formula & theory & remark & log10 of the first-order rate coefficient at the high-pressure limit, in s⁻¹, at 200 °C & log10 of the first-order rate coefficient at the high-pressure limit, in s⁻¹, at 300 °C & log10 of the first-order rate coefficient at the high-pressure limit, in s⁻¹, at 400 °C \\
\hline
gas-phase reaction HfCl3(NHiPr) → HfHCl3 + HN=CMe2 & transition-state theory on r2SCAN-D4//PBE0-D3(BJ) & not checked against measurements; the saddle lies below the separated products & -4.8 & -0.7 & 1.4 \\
gas-phase reaction Y(NEtMe)3 → YH(NEtMe)2 + MeN=CHMe & transition-state theory on PBE0-D3(BJ) & not checked against measurements; the saddle lies below the separated products & 0.3 & 3.9 & 6.4 \\
gas-phase reaction AsH2(OSiMe3) → AsH + SiMe3(OH) & transition-state theory on ωB97M-V//PBE0-D3(BJ) & not checked against measurements; the products need a change of spin & -10.8 & -6.6 & -3.6 \\
gas-phase reaction GaMe2(iPr) → GaHMe2 + propene & transition-state theory on CCSD(T)//PBE0-D3(BJ) & not checked against measurements & -4.1 & -1.2 & 0.9 \\